Calculated properties

crystal & system & method & remark & result \\
\hline
Li/Ga co-doped rocksalt ZnO with 16.7% Li and 16.7% Ga on the cation sites & stress-free, one quasi-random Zn32Li8Ga8O48 cell & LDA & not checked against measurements & unit-cell edge length a 4.174 angstrom \\
planar-constrained hexagonal h-AlN with 16.7% of the cations replaced by Mg and 16.7% by Si & clamped to the wurtzite phase's (0001) plane at -1% biaxial strain, one quasi-random Al32Mg8Si8N48 cell & r2SCAN+rVV10 & not checked against measurements & unit-cell edge length a 3.085 angstrom; lattice constant c 4.543 angstrom \\